We ran HSE on the H interstitial at SiO₂/polar Al₀.₂₅Ga₀.₇₅N interfaces (2.6 Å into the Al0.25Ga0.75N from interface 2, the N face, (000-1), of Al0.25Ga0.75N against SiO2, bonded to 1 N at charge +1, bonded to 3 Al at charge -1) (remark: one site in one model; one charge is only metastable; the H stays a proton, with its electrons on the stack's own atoms; this method missed its lab check) and found that its E_T,vert(0→+1) − E_V(Al₀.₂₅Ga₀.₇₅N) is 2.66 eV, its E_relax after vertical transition (0 → +1) is 1.16 eV and its mass-weighted distortion ΔQ (+1/0) is 2.9 amu^½ Å.